Compound & System & Theory & Remark & Result \\
\hline
amorphous HfO2 with 6.7 OH per nm² & reaction [C5H7O2]* + HfCp2Me2 → Me* + [C5H7O2]Hf(C5H5)2Me* (HfCp2Me2 = bis(cyclopentadienyl)dimethylhafnium) at a full inhibitor layer of acetylacetone (enol) (bound by Hacac + OH* → C5H7O2* + H2O; 3.3 per nm²), 1.19 nm² cell, gas at 10 Pa & transition-state theory on HSE06-D3(BJ)//r²SCAN+rVV10 & not checked against measurements; a higher saddle may lie on the way; a product has no bond to the surface, and might desorb; an unconfirmed saddle; one patch of a glass that a learned potential made; the product can fall back, so it assumes a further step that takes 1 s; with estimated vibrations & log10(net TOF / s⁻¹) at 150 °C, without competing reactions -17.2; log10(net TOF / s⁻¹) at 250 °C, without competing reactions -14.9; log10(net TOF / s⁻¹) at 350 °C, without competing reactions -14.8 \\
amorphous SiO₂ with 4.1×10¹⁴ OH/cm² & reaction O-H* + HfCp2Cl2 → O-Hf(C5H5)2Cl* + HCl (HfCp2Cl2 = dichlorobis(cyclopentadienyl)hafnium) at a full inhibitor layer of bis(dimethylamino)dimethylsilane (bound by SiMe2(NMe2)2 + H* → SiC4H12N* + C2H7N; 2.1 per nm²), 1.45 nm² cell, gas at 10 Pa & transition-state theory on HSE06-D3(BJ)//r²SCAN+rVV10 & not checked against measurements; an unconfirmed saddle; one patch of a glass that a learned potential made; the slab has a lower form; with estimated vibrations & log10(net TOF / s⁻¹) at 150 °C, without competing reactions -14.5; log10(net TOF / s⁻¹) at 250 °C, without competing reactions -12.4; log10(net TOF / s⁻¹) at 350 °C, without competing reactions -10.9 \\
bare W(110) & reaction Ru(cymene)(chd) → RuC16H20* + H* + H* (in which further bonds part too; Ru(cymene)(chd) = (1,3-cyclohexadiene)(p-cymene)ruthenium), 1.13 nm² cell, gas at 10 Pa & transition-state theory on r²SCAN+rVV10 & this method missed its lab check on sticking probabilities; crowded by its periodic images; from a constrained structure, not a true saddle; other bonds change too; the adsorbed molecule has a nearly broken bond; with estimated vibrations & log10(net TOF / s⁻¹) at 150 °C, without competing reactions 3.3; log10(net TOF / s⁻¹) at 250 °C, without competing reactions 4.1; log10(net TOF / s⁻¹) at 350 °C, without competing reactions 4.1; log10(net TOF / s⁻¹) at 450 °C, without competing reactions 4.0 \\
NH₂/NH-terminated amorphous Si₃N₄ (4.3 NH₂/nm², 4.3 NH/nm²) & reaction N-H* + Hf(NEtMe)4 → N-Hf(NEtMe)3* + HNEtMe (Hf(NEtMe)4 = tetrakis(ethylmethylamido)hafnium) at a full inhibitor layer of butanal (bound by butanal → C4H8O*; 0.9 per nm²), 1.16 nm² cell, gas at 10 Pa & transition-state theory on rev-vdW-DF2//r²SCAN+rVV10 & not checked against measurements; crowded by its periodic images; its edge-sharing tetrahedra may be unusually reactive; one patch of a glass that a learned potential made; the slab has a lower form; with estimated vibrations & log10(net TOF / s⁻¹) at 150 °C, without competing reactions 0.3; log10(net TOF / s⁻¹) at 250 °C, without competing reactions -0.8; log10(net TOF / s⁻¹) at 350 °C, without competing reactions -1.6 \\
amorphous Al₂O₃ with 7.2×10¹⁴ OH/cm² & reaction benzaldehyde → benzaldehyde* (bound by its C and its O), 1.11 nm² cell, gas at 10 Pa & transition-state theory on rev-vdW-DF2//r²SCAN+rVV10 & this method missed its lab check on sticking probabilities; one patch of a glass that a learned potential made; the product can fall back, so it assumes a further step that takes 1 s; the product is barely a minimum; the slab has a lower form; with estimated vibrations & log10(net TOF / s⁻¹) at 150 °C, without competing reactions -15.9; log10(net TOF / s⁻¹) at 250 °C, without competing reactions -15.8; log10(net TOF / s⁻¹) at 350 °C, without competing reactions -15.8; log10(net TOF / s⁻¹) at 450 °C, without competing reactions -15.7 \\
clean Ru(0001) & reaction [C5H14NSi]* + AlMe3 → Me* + [C5H14NSi]AlMe2* (AlMe3 = trimethylaluminium) at a full inhibitor layer of (dimethylamino)trimethylsilane (bound by SiMe3(NMe2) → SiC5H14N* + ½ H2; 1.9 per nm²), 1.57 nm² cell, gas at 10 Pa & transition-state theory on r²SCAN+rVV10 & not checked against measurements; an unconfirmed saddle; other bonds change too; with estimated vibrations & log10(net TOF / s⁻¹) at 150 °C, without competing reactions -9.0; log10(net TOF / s⁻¹) at 250 °C, without competing reactions -7.5; log10(net TOF / s⁻¹) at 350 °C, without competing reactions -6.7 \\
TiN(100) (clean surface) & reaction HfCp(OMe)3 → C8H13HfO3* + H* (by C-H scission, with the H going to the surface's N; HfCp(OMe)3 = (cyclopentadienyl)trimethoxohafnium), 1.16 nm² cell, gas at 10 Pa & transition-state theory on r²SCAN+rVV10 & this method missed its lab check on sticking probabilities; crowded by its periodic images; the product can fall back, so it assumes a further step that takes 1 s & log10(net TOF / s⁻¹) at 150 °C, without competing reactions -13.4; log10(net TOF / s⁻¹) at 250 °C, without competing reactions -11.1; log10(net TOF / s⁻¹) at 350 °C, without competing reactions -9.4; log10(net TOF / s⁻¹) at 450 °C, without competing reactions -8.3 \\
clean Cu(111) & reaction [C5H7O2]* + HfI4 → I* + [C5H7O2]HfI3* at a full inhibitor layer of acetylacetone (enol) (bound by Hacac → C5H7O2* + ½ H2; 2.7 per nm²), 1.48 nm² cell, gas at 10 Pa & transition-state theory on r²SCAN+rVV10 & not checked against measurements; a product has no bond to the surface, and might desorb; from a constrained structure, not a true saddle; the top may be a constrained point on the way into the layer; with estimated vibrations & log10(net TOF / s⁻¹) at 150 °C, without competing reactions 0.9; log10(net TOF / s⁻¹) at 250 °C, without competing reactions 0.3; log10(net TOF / s⁻¹) at 350 °C, without competing reactions 0.0 \\